First-principles data

[DFT (r2SCAN)] HfTi2AlB8 (P6/mmm, hexagonal): volume = 8.9 A^3/atom